Calculated properties

HSE06 gives S site substituted by NO in free-standing 2D 1T-SnS₂ (remark: such values missed their lab check) an acceptor ionization energy (0/-1) of 1.76 eV, a (0/-1) defect level below the bottom of the conduction band of 0.76 eV and a CTL (0/-1) w.r.t. vacuum of -5.68 eV. rev-vdW-DF2 gives Y on W's site beside an adatom of H in free-standing monolayer 2H-WS2 a stable defect charge q (EF = midgap) of -1 e. r2SCAN on r2SCAN+rVV10 geometries gives the reaction Ga-O + HBr → Ga-Br + H-O of one molecule with one Ga-O bond in amorphous InGaZnO4 (at one 1.87 Å bond picked for a low transition state, with the attacked Ga bonded to 5 O, and the leaving O to 2 Ga and 1 Zn at angles of 115° and 123° to the bond) (remark: the same calculation in r2SCAN+rVV10 missed its lab check on reaction energies; a learned potential made the glass; other bonds change too; the search is unsure in glasses with a metal; the molecule falls apart with no barrier; the attacked bond doesn't fully break; includes a lasting rearrangement of the glass) a reaction energy ΔE referenced to the isolated molecule and the bare glass, negative if favorable of 0.08 eV. LAK ΔSCF on r2SCAN geometries predicts that a Ga atom (with a share of the trapped electrons; neighbours O at 1.84, 1.89 and 1.91 Å; nearest metal In at 2.70 Å; 1.37 Å from the defect) at an O vacancy with one H 3.8 Å away (charge -1; as H on metal; the missing O was bonded to 3 Ga; the metals nearest to the vacant site are Ga at 1.4 Å, In at 2.1 Å, Zn at 2.4 Å, Ga at 3.3 Å and Ga at 3.4 Å) in amorphous In-Ga-Zn-O (In:Ga:Zn = 1:3:2) (remark: not checked against measurements; a learned potential made the glass; metals trap two of the electrons, and in HSE06 such forms are almost never as stable as charge +1; without the cell's charged background, about 0.2 eV higher per unit of positive charge) has a Ga 2p core-level binding energy shift relative to the Ga average in the defect-free film of -0.67 eV. r2SCAN+rVV10 gives the ligand transfer O* + SiF4 → O-SiF3* + F*, which hands F to a top Sn atom (originally bonded to 5 O) on adsorbate-free rutile-type SnO₂(110) (surface area of 1.29 nm² per cell) (remark: sensitive to the slab's thickness) an interatomic F-Sn distance in the activated complex (bond made by the reaction) of 2.13 angstrom, an interatomic Si-O distance in the activated complex (bond made by the reaction) of 1.81 angstrom, a Si-F separation at the saddle point (bond broken in the reaction) of 1.78 angstrom and an ω_imag at the TS, lower bound on its absolute value of 44 1/cm. ωB97X-D3(BJ) gives the gas-phase ligand exchange BH(CH3)2 + AlH3 → BH2CH3 + AlH2(CH3) a 298 K reaction entropy at 1 bar of 21.4 J/(mol K) and a zero-point energy difference (products minus reactants) of 1.5 kJ/mol. r²SCAN predicts that a missing Sc atom adjacent to an interstitial H atom in cubic Sc₂O₃ in Ia3̄, #206 (charge 0, C1 symmetry, atom: the defect's H, with 1 O as neighbours) has a d(H···O) to the closest acceptor that O–H points towards of 1.98 angstrom, an O···O separation in the O–H···O contact with the nearest acceptor that the bond faces of 2.84 angstrom and an angle at H between the donor O and the nearest acceptor (O) that the O-H group faces of 146 degrees. HSE06 predicts that O-site N with added H close to the a-Al₂O₃/a-InGa₃Zn₂O₈ interface (d_int = 2.5 Å (in a-InGa₃Zn₂O₈, from interface #1)) (remark: one site in one model; the passivant doesn't stay bonded at the defect) has a total spin magnetization in charge state +4 of 2 μB and a largest atomic Hirshfeld spin population, on N, charge state +4 of 1.24 μB. PBEsol on rescaled r2SCAN geometries predicts that O at a vacancy trap on the N sublattice of Ti₂CN in I4₁/amd, #141 (O neighboring 6 Ti, incl. N vacancy formation, μ_O from O₂(g), μ_N from pure N) (remark: not checked against measurements) has a solution energy without ZPE correction of -1.83 eV and a solution energy with zero-point vibrational energy (ZPVE) evaluated at the r2SCAN level of -1.81 eV. TASK on r2SCAN+rVV10 geometries gives hexagonal WS₂ (2H, P63/mmc) with 6.25% Cl occupancy of the S site (2.3×10²¹ Cl atoms/cm³) (bulk layered material, dopants in the neutral charge state, periodically repeated, pristine-host r2SCAN+rVV10 cell, 3m point symmetry at the dopant site, without SOC) (remark: not checked against measurements; another form is close in energy, and other methods may prefer it; its carriers are neither clearly free nor bound) a conduction valley energy at k = K + 0.25(H − K) relative to the CBM in the undoped host of 0.022 eV. TASK on r2SCAN+rVV10 geometries gives a wurtzite AlN(0001) capacitor with short-circuited Nb(111) electrodes (monodomain ferroelectric 8 cation layers thick, bcc Nb strained to be commensurate with it, sharp interfaces) (remark: the same calculation in HSE06 missed its lab check; an electrode reconstructed) an n-type SBH (polarization away from the interface) of 3.21 eV, an electron Schottky barrier height with polarization pointing toward the interface of 3.49 eV, a depth of the valence-band maximum below the electrode Fermi level (P away from the interface) of 2.80 eV and a hole barrier Φh at the interface with positive bound polarization charge of 2.53 eV. r²SCAN predicts that O-deficient site (V_O) with 2 H added, close to the a-HfO₂/a-SiO₂ interface (d_int = 2.7 Å (in a-HfO₂, from interface #1)) (remark: one site in one model; includes a wider rearrangement of the stack; a lower structure may be missing; the passivant doesn't stay bonded at the defect; not checked against measurements) has an interstitial-H binding energy (positive if bound) relative to 2 separate H_i 3.8 Å into amorphous HfO₂, Fermi energy at the a-HfO₂ VBM of -1.60 eV.